First-principles data

B$_5$CN$_4$ in I$\bar{4}$
functional: PBEsol
total magnetic moment per atom: 0.00 μB per atom

MnSi6C5N2 in I-4m2
functional: r²SCAN
total magnetic moment per atom: 0.00 μB per atom